Computed values

1. amorphous InGaZnO4 with 6.9 OH/nm², band of the O-H stretch of hydrogen-bonded OH bonded to two Zn (one mode per cell) at the reacting site before the step O-AlCl2* + H2O → O-AlCl(OH)* + HCl (earlier: AlCl3 monomer binds at O-H and loses Cl as HCl), supercell cross-section 1.2 nm²: r2SCAN+rVV10 (remark: not checked against measurements; one small patch, and a learned potential made the glass) IR intensity per cell with the field normal to the surface 22 km/mol